Calculated properties

Formula, Space group, Functional, G [GPa], Young's modulus E [GPa]
Na2Hf5N6, R-3m, DFT (r2SCAN), 46, 123